Q: What does r2SCAN give for the point defect S$_{Se}^{×}$ (site 5 of 5) in Zn$_8$SSe$_7$ [Cm, No. 8] (32-atom cell, from the pure elements)?
A: The defect formation energy is -0.26 eV.

Task: estimate the HISS result for the (100) InMg$_6$Ba$_2$ surface [C2/m, No. 12] (15.9 Å film).
Answer: work function 2.63 eV

Task: estimate the PBEsol result for the (001) PdCs$_2$H$_2$ surface [Pnnm, No. 58] (10.8 Å film).
Answer: electron affinity 1.17 eV

Task: estimate the r2SCAN result for the (110) NiSc surface [Pm$\bar{3}$m, No. 221] (8.8 Å film).
Answer: surface energy 1.40 J/m2

Task: estimate the PBEsol result for YTaN2O [Pmc21].
Answer: bulk modulus 180 GPa

Q: What does PBEsol give for the (11$\bar{2}$0) PtSrO$_3$ surface [R$\bar{3}$, No. 148] (11.1 Å film)?
A: The ionization energy is 4.59 eV.

Q: What does EAM (force field) give for the (0001) Mo$_2$Ti$_3$ surface [R$\bar{3}$m, No. 166] (9.1 Å film)?
A: The surface energy is 1.79 J/m2.

Task: estimate the PBEsol result for the point defect Se$_{Ag}^{×}$ in Ga$_2$AgLiSe$_4$ [I$\bar{4}$, No. 82] (32-atom cell, from the pure elements).
Answer: defect formation energy 1.75 eV

Q: What does HSE06 give for the point defect Br$_{Se}$ (site 1 of 4) in KSb$_2$Se$_4$ [P$\bar{1}$, No. 2] (1 in 16) (remark: doubtful: it includes the strain energy of another functional's geometry)?
A: The substitution energy is 0.22 eV.

Q: What does mBEEF give for the point defect V$_{Bi}^{×}$ in Bi$_2$MnHf$_3$Sc$_3$ [P$\bar{6}$2m, No. 189] (27-atom cell, from the pure elements) (remark: doubtful: it includes the strain energy of another functional's geometry)?
A: The defect formation energy is 3.10 eV.

Q: What does mBEEF give for the (11$\bar{2}$0) AlCdSbSe surface [R3m, No. 160] (15.2 Å film) (remark: doubtful: it includes the strain energy of another functional's geometry)?
A: The surface energy is 0.45 J/m2.

Task: estimate the PET-OMat-S (machine-learned potential) result for Al$_4$PSb$_3$ [Cm, No. 8].
Answer: volume 27.7 Å³/atom

Task: estimate the r2SCAN result for the point defect Al$_{Y}^{×}$ in AlScYMg [F$\bar{4}$3m, No. 216] (32-atom cell).
Answer: density of states within about 0.4 eV of the Fermi level 0.633 states/eV per atom

Q: What does r2SCAN give for the (10$\bar{1}$0) Al$_3$PdRh$_2$Zr$_3$ surface [P$\bar{6}$2m, No. 189] (18.5 Å film)?
A: The mean distance to the nearest neighbour is 2.640 Å, the distance between the film's outermost nuclei is 16.96 Å and the shortest distance between two atoms is 2.538 Å.

Task: estimate the r2SCAN result for the point defect N$_{i}^{×}$ in Sn$_4$V$_6$Zr [C2/m, No. 12] (33-atom cell).
Answer: density of states within about 0.4 eV of the Fermi level 0.617 states/eV per atom

Task: estimate the PBEsol result for Zn$_2$SrK$_2$Se$_3$S [Cm, No. 8] (remark: doubtful: the cell and its end members may not have kept one structure).
Answer: energy of mixing from K2SrZn2S4 and K2SrZn2Se4 in the C2/m structure 8.192 meV/atom